DFT results

[r²SCAN] sillimanite-type lithium zinc fluorosulphate, (1 0 1) slab, half a plane of Li termination above F, from the bulk band edges: electron affinity = 1.44 eV
[HSE06] gamma-lithium iodate, (1 0 0) slab, Li termination above O, from the bulk band edges: electron affinity = 2.23 eV
[r2SCAN+rVV10] ordered CdTe0.25Se0.75 in Pmm2, (0 0 1) slab, half a plane of Cd termination above TeSe, from the bulk band edges: electron affinity = 4.54 eV
[r2SCAN+U] CaLa2MoO6 in P21/c, (0 1 0) slab, O termination above O and LaO, from the bulk band edges: electron affinity = 2.51 eV